Relaxed structures from a DFT study of HCOOH adsorbed on Ru(0001) precovered with 5.9 O per nm²

They can include metastable forms and reference structures, such as a clean host or a free molecule. Learned potentials proposed many of the starting structures, and made any amorphous part.

A slab (CH2O8Ru64), relaxed in rev-vdW-DF2 with the first 32 atoms held:
75
Lattice="10.8425 0 0 -5.4212 9.3898 0 0 0 22.5" pbc="T T F"
Ru 0 1.565 6
Ru 2.711 1.565 6
Ru 5.421 1.565 6
Ru 8.132 1.565 6
Ru -1.355 3.912 6
Ru 1.355 3.912 6
Ru 4.066 3.912 6
Ru 6.777 3.912 6
Ru -2.711 6.26 6
Ru 0 6.26 6
Ru 2.711 6.26 6
Ru 5.421 6.26 6
Ru -4.066 8.607 6
Ru -1.355 8.607 6
Ru 1.355 8.607 6
Ru 4.066 8.607 6
Ru 1.355 0.783 8.138
Ru 4.066 0.783 8.138
Ru 6.777 0.783 8.138
Ru 9.487 0.783 8.138
Ru 0 3.13 8.138
Ru 2.711 3.13 8.138
Ru 5.421 3.13 8.138
Ru 8.132 3.13 8.138
Ru -1.355 5.477 8.138
Ru 1.355 5.477 8.138
Ru 4.066 5.477 8.138
Ru 6.777 5.477 8.138
Ru -2.711 7.825 8.138
Ru 0 7.825 8.138
Ru 2.711 7.825 8.138
Ru 5.421 7.825 8.138
Ru -1.343 8.596 10.246
Ru 4.062 8.602 10.247
Ru -0.008 1.587 10.292
Ru 2.722 1.58 10.283
Ru 5.405 1.579 10.293
Ru 8.144 1.585 10.304
Ru -1.35 3.889 10.258
Ru 1.356 3.905 10.25
Ru 4.07 3.889 10.287
Ru 6.788 3.9 10.251
Ru -2.727 6.273 10.288
Ru 0.013 6.281 10.304
Ru 2.699 6.285 10.287
Ru 5.435 6.275 10.276
Ru -4.061 8.587 10.291
Ru 1.36 8.587 10.256
Ru 1.348 0.793 12.35
Ru 4.057 5.502 12.297
Ru 6.782 0.826 12.367
Ru 9.509 0.83 12.364
Ru 4.047 0.871 12.379
Ru -0.049 3.107 12.427
Ru 2.806 3.103 12.38
Ru 5.341 3.082 12.389
Ru 8.15 3.081 12.446
Ru -1.353 5.521 12.368
Ru 1.384 5.532 12.367
Ru 6.743 5.565 12.383
Ru -2.776 7.769 12.379
Ru 0.016 7.774 12.45
Ru 2.681 7.785 12.449
Ru 5.495 7.782 12.378
O 1.445 3.926 13.549
O 6.678 3.95 13.563
O -1.451 8.649 13.57
O 4.162 8.631 13.577
O -1.367 4.022 13.658
O 1.35 8.709 13.651
O 1.359 1.008 14.499
H -4.048 7.989 14.553
C 1.366 0.263 15.487
O -4.049 8.346 15.5
H 1.368 0.698 16.498

A slab (CH2O8Ru64), relaxed in rev-vdW-DF2 with the first 32 atoms held:
75
Lattice="10.8425 0 0 -5.4212 9.3898 0 0 0 22.5" pbc="T T F"
Ru 0 1.565 6
Ru 2.711 1.565 6
Ru 5.421 1.565 6
Ru 8.132 1.565 6
Ru -1.355 3.912 6
Ru 1.355 3.912 6
Ru 4.066 3.912 6
Ru 6.777 3.912 6
Ru -2.711 6.26 6
Ru 0 6.26 6
Ru 2.711 6.26 6
Ru 5.421 6.26 6
Ru -4.066 8.607 6
Ru -1.355 8.607 6
Ru 1.355 8.607 6
Ru 4.066 8.607 6
Ru 1.355 0.783 8.138
Ru 4.066 0.783 8.138
Ru 6.777 0.783 8.138
Ru 9.487 0.783 8.138
Ru 0 3.13 8.138
Ru 2.711 3.13 8.138
Ru 5.421 3.13 8.138
Ru 8.132 3.13 8.138
Ru -1.355 5.477 8.138
Ru 1.355 5.477 8.138
Ru 4.066 5.477 8.138
Ru 6.777 5.477 8.138
Ru -2.711 7.825 8.138
Ru 0 7.825 8.138
Ru 2.711 7.825 8.138
Ru 5.421 7.825 8.138
Ru 2.724 1.559 10.244
Ru 5.423 6.243 10.248
Ru 0 1.545 10.285
Ru 5.424 1.544 10.258
Ru 8.132 1.552 10.252
Ru -1.368 3.93 10.279
Ru 1.364 3.934 10.284
Ru 4.052 3.936 10.305
Ru 6.792 3.925 10.294
Ru -2.71 6.243 10.289
Ru 2.713 6.239 10.255
Ru 0.013 6.254 10.253
Ru -4.078 8.624 10.285
Ru -1.349 8.628 10.293
Ru 1.338 8.629 10.304
Ru 4.081 8.621 10.29
Ru 0.01 3.154 12.297
Ru 6.764 0.735 12.447
Ru 9.573 0.731 12.393
Ru 1.273 0.766 12.374
Ru 4.112 0.758 12.427
Ru 2.678 3.175 12.369
Ru 5.416 3.17 12.369
Ru 8.164 3.219 12.385
Ru -1.434 5.434 12.381
Ru 1.398 5.431 12.442
Ru 4.054 5.43 12.45
Ru 6.86 5.42 12.388
Ru -2.713 7.849 12.352
Ru -0.02 7.876 12.367
Ru 2.705 7.864 12.364
Ru 5.437 7.905 12.373
O 2.631 1.577 13.573
O 8.241 1.6 13.563
O -0.083 6.277 13.554
O 5.531 6.294 13.569
O 5.438 1.667 13.657
O 2.724 6.361 13.654
O -2.536 7.753 14.502
H -4.62 8.971 14.561
C -3.177 8.13 15.49
O -4.307 8.787 15.505
H -2.798 7.915 16.501

A slab (CH2O8Ru64), relaxed in rev-vdW-DF2 with the first 32 atoms held:
75
Lattice="10.8425 0 0 -5.4212 9.3898 0 0 0 22.5" pbc="T T F"
Ru 0 1.565 6
Ru 2.711 1.565 6
Ru 5.421 1.565 6
Ru 8.132 1.565 6
Ru -1.355 3.912 6
Ru 1.355 3.912 6
Ru 4.066 3.912 6
Ru 6.777 3.912 6
Ru -2.711 6.26 6
Ru 0 6.26 6
Ru 2.711 6.26 6
Ru 5.421 6.26 6
Ru -4.066 8.607 6
Ru -1.355 8.607 6
Ru 1.355 8.607 6
Ru 4.066 8.607 6
Ru 1.355 0.783 8.138
Ru 4.066 0.783 8.138
Ru 6.777 0.783 8.138
Ru 9.487 0.783 8.138
Ru 0 3.13 8.138
Ru 2.711 3.13 8.138
Ru 5.421 3.13 8.138
Ru 8.132 3.13 8.138
Ru -1.355 5.477 8.138
Ru 1.355 5.477 8.138
Ru 4.066 5.477 8.138
Ru 6.777 5.477 8.138
Ru -2.711 7.825 8.138
Ru 0 7.825 8.138
Ru 2.711 7.825 8.138
Ru 5.421 7.825 8.138
Ru -0.002 1.557 10.248
Ru -2.7 6.248 10.249
Ru 2.715 6.254 10.244
Ru 2.715 1.549 10.289
Ru 8.137 1.544 10.256
Ru 5.432 1.552 10.251
Ru -1.344 3.933 10.3
Ru 1.346 3.936 10.296
Ru 4.077 3.929 10.284
Ru 6.76 3.925 10.293
Ru 0.002 6.241 10.252
Ru 5.427 6.237 10.288
Ru -4.052 8.623 10.279
Ru -1.371 8.621 10.293
Ru 1.368 8.627 10.302
Ru 4.055 8.633 10.287
Ru 5.411 7.849 12.298
Ru 1.437 0.74 12.382
Ru 3.989 0.725 12.382
Ru 6.802 0.727 12.445
Ru 9.458 0.743 12.449
Ru 0.017 3.175 12.361
Ru 2.696 3.152 12.353
Ru 5.404 3.222 12.38
Ru 8.137 3.172 12.366
Ru -1.336 5.427 12.445
Ru 6.698 5.431 12.388
Ru 1.309 5.462 12.422
Ru 4.158 5.45 12.381
Ru -2.742 7.915 12.385
Ru 0.004 7.863 12.367
Ru 2.74 7.873 12.368
O 5.329 1.599 13.546
O 0.102 1.586 13.577
O -2.808 6.297 13.562
O 2.801 6.271 13.566
O 8.127 1.668 13.653
O -0.01 6.365 13.672
O 2.865 3.009 14.502
H 0.921 4.433 14.641
C 2.247 3.374 15.508
O 1.188 4.138 15.562
H 2.584 3.048 16.504

A slab (CH2O8Ru64), relaxed in rev-vdW-DF2 with the first 32 atoms held:
75
Lattice="10.8425 0 0 -5.4212 9.3898 0 0 0 22.5" pbc="T T F"
Ru 0 1.565 6
Ru 2.711 1.565 6
Ru 5.421 1.565 6
Ru 8.132 1.565 6
Ru -1.355 3.912 6
Ru 1.355 3.912 6
Ru 4.066 3.912 6
Ru 6.777 3.912 6
Ru -2.711 6.26 6
Ru 0 6.26 6
Ru 2.711 6.26 6
Ru 5.421 6.26 6
Ru -4.066 8.607 6
Ru -1.355 8.607 6
Ru 1.355 8.607 6
Ru 4.066 8.607 6
Ru 1.355 0.783 8.138
Ru 4.066 0.783 8.138
Ru 6.777 0.783 8.138
Ru 9.487 0.783 8.138
Ru 0 3.13 8.138
Ru 2.711 3.13 8.138
Ru 5.421 3.13 8.138
Ru 8.132 3.13 8.138
Ru -1.355 5.477 8.138
Ru 1.355 5.477 8.138
Ru 4.066 5.477 8.138
Ru 6.777 5.477 8.138
Ru -2.711 7.825 8.138
Ru 0 7.825 8.138
Ru 2.711 7.825 8.138
Ru 5.421 7.825 8.138
Ru -1.347 8.608 10.234
Ru 4.071 8.608 10.235
Ru -0.018 1.578 10.295
Ru 2.727 1.576 10.295
Ru 5.401 1.582 10.291
Ru 8.151 1.579 10.291
Ru -1.352 3.89 10.257
Ru 1.361 3.894 10.257
Ru 4.069 3.89 10.257
Ru 6.782 3.894 10.262
Ru -2.715 6.277 10.287
Ru 0.006 6.279 10.289
Ru 2.706 6.278 10.289
Ru 5.426 6.277 10.287
Ru -4.063 8.588 10.298
Ru 1.358 8.585 10.293
Ru 6.776 0.815 12.306
Ru 1.354 0.798 12.362
Ru 4.074 0.817 12.369
Ru 9.476 0.817 12.368
Ru -0.032 3.099 12.421
Ru 2.75 3.098 12.418
Ru 5.4 3.084 12.444
Ru 8.159 3.081 12.441
Ru -1.356 5.503 12.36
Ru 4.067 5.502 12.36
Ru 1.355 5.575 12.384
Ru 6.776 5.567 12.384
Ru -2.77 7.774 12.381
Ru 0.078 7.78 12.399
Ru 2.639 7.786 12.395
Ru 5.488 7.769 12.385
O -1.351 3.981 13.645
O 1.362 3.962 13.562
O 4.072 3.981 13.646
O 6.783 3.974 13.585
O -1.352 8.593 13.555
O 4.071 8.593 13.555
O 1.347 1.003 14.509
H -4.047 7.984 14.55
C 1.347 0.255 15.493
O -4.059 8.338 15.5
H 1.333 0.687 16.506
